Computed values

r²SCAN with spin–orbit coupling + Boltzmann transport with a constant mean free path run on CsCl-type GaIr [Pm-3m], DFT-r2SCAN optimised crystal structure (remark: the same calculation in r2SCAN missed its lab check; the mean Hall coefficient's sign depends on the scattering that is assumed) finished: ordinary low-field Hall coefficient R_H at 295 K (negative for electrons) = -1.94 ×10⁻¹⁰ m³/C
r²SCAN + Boltzmann transport with a constant relaxation time run on bcc Hg, DFT-r2SCAN optimised crystal structure (remark: this method missed its lab check on Hall coefficients for a constant mean free path; the lattice has imaginary phonons at 295 K in one or more functionals) finished: ordinary low-field Hall coefficient R_H at 295 K (negative for electrons) = -6.08 ×10⁻¹⁰ m³/C